DFT results

Q: What does DFT (r2SCAN) give for a neutral Cl monovacancy in a sheet of Cu2MoCl6 (supercell of 36 atoms) (remark: doubtful)?
A: The work function is 5.95 eV.

Task: estimate the DFT (PBEsol) result for a (101) slab of Ti5AlSb2 (I4/mcm) (d_slab = 6.9 Å).
Answer: work function 3.83 eV

Q: What does MS0 give for a (100) slab of Nb3B4 (Immm) (d_slab = 7.8 Å)?
A: The work function is 3.93 eV.
When Nb3B4 (Immm) is measured, the work function is 3.89 eV (298 K).

Q: What does rev-vdW-DF2 give for a (110) slab of ZrIr2Zn (Fm-3m) (d_slab = 8.9 Å)?
A: The work function is 4.64 eV.

Task: estimate the rSCAN result for a (110) slab of ZrAu (P4/mmm) (d_slab = 10.7 Å).
Answer: work function 3.90 eV

Q: What does DFT (r2SCAN) give for a (110) slab of FeRhAl2 (P4/mmm) (d_slab = 4.1 Å)?
A: The work function is 4.61 eV.

Q: What does BEEF-vdW give for the (110) surface of IrNiCuAl (F-43m) (8.2 Å film)?
A: The work function is 5.05 eV.

Q: What does DFT-LDA give for the (11-20) surface of TaCoNiSi3 (R3m) (5.8 Å film)?
A: The work function is 4.50 eV.

Task: estimate the DFT-LDA result for a two-dimensional (2D) nanosheet of W2ReS4Se2 (Cm) (1-layer slab) (remark: doubtful).
Answer: work function 4.30 eV

Q: What does DFT-LDA give for the (100) surface of BaIrGe (P4/nmm) (10.5 Å film)?
A: The work function is 2.07 eV.

Task: estimate the DFT (PBEsol) result for a film, in (001) orientation, of MgRhZn (thickness: approx. 14 Å, indexing: ordered cell).
Answer: work function 3.84 eV

Q: What does HSEsol give for a (110) slab of Sc8C2O (C2/m) (d_slab = 11.2 Å)?
A: The work function is 3.03 eV.

Task: estimate the DFT (PBEsol) result for a (10-10) slab of RuCoCu (P-3m1) (d_slab = 4.5 Å).
Answer: work function 4.77 eV

Task: estimate the WC result for the (110) surface of ZnAl3 (P4/mmm) (6.0 Å film).
Answer: work function 4.50 eV

Task: estimate the DFT (r2SCAN) result for a film, in (010) orientation, of CaY2Te3 (~9 Å thick, outermost Ca replaced by Sr).
Answer: work function 2.58 eV

Task: estimate the HISS result for a (010) film of PtAg3 (about 8 Å thick ({110} on the underlying cubic axes), with Cd for the outermost Ag).
Answer: work function 3.82 eV

Q: What does DFT (PBEsol) give for a film, in (110) orientation, of Sr4Mg3 (~9 Å thick, outermost Mg replaced by Al)?
A: The work function is 2.65 eV.

Q: What does DFT (PBEsol) give for a (110) slab of VPd2Zn (P4/mmm) (d_slab = 3.9 Å)?
A: The work function is 4.63 eV.

Q: What does hybrid DFT (HSE06) give for a (100) slab of B19 MoRh (d_slab = 6.6 Å)?
A: The work function is 4.84 eV.

Q: What does DFT (PBEsol) give for a (11-20) slab of ordered In0.5Ga1.5NSb (R3m) (d_slab = 5.7 Å)?
A: The work function is 4.53 eV.

Q: What does r2SCAN+SOC give for a (001) slab of Zr2Sn (Pnma) (d_slab = 9.1 Å)?
A: The work function is 3.24 eV.

Q: What does r2SCAN+rVV10 give for the (001) surface of YNiZn3 (P21/m) (13.0 Å film)?
A: The work function is 3.48 eV.

Task: estimate the hybrid DFT (HSE06) result for the (001) surface of Co4Ni5 (I4/mmm) (5.2 Å film) (remark: doubtful: the run may have ended in a false, metastable or unconverged electronic or spin state).
Answer: work function 4.39 eV

Q: What does DFT (PBEsol) give for the (10-10) surface of Mg5Bi (R32) (9.6 Å film)?
A: The work function is 3.53 eV.

Q: What does DFT (r2SCAN) give for the (10-10) surface of Y3FeAl3Sn2 (P-62m) (18.6 Å film)?
A: The work function is 3.38 eV.

Q: What does DFT (PBEsol) give for the (0001) surface of Ca2IrZn6 (P-3m1) (11.9 Å film)?
A: The work function is 4.14 eV.

Task: estimate the SOGGA result for the (001) surface of NbRhNi2 (Pmmn) (9.2 Å film).
Answer: work function 4.57 eV

Q: What does DFT (r2SCAN) give for a (10-10) slab of AuCrTe2 (R-3m) (d_slab = 3.4 Å)?
A: The work function is 5.21 eV.

Task: estimate the hybrid DFT (HSE06) result for a (100) slab of TaIr2Ga (I4/mmm) (d_slab = 6.0 Å).
Answer: work function 4.86 eV

Q: What does DFT-LDA give for the (11-20) surface of kotulskite (PdTe) (P63/mmc) (8.3 Å film)?
A: The work function is 5.04 eV.

Task: estimate the DFT (PBEsol) result for a film, in (100) orientation, of TiPd (~11 Å thick, outermost Pd replaced by Au).
Answer: work function 4.68 eV

Q: What does r2SCAN+D3(BJ) give for a sheet of Zr2TaS6 (C2/m) (1 layer) (remark: doubtful)?
A: The work function is 5.31 eV.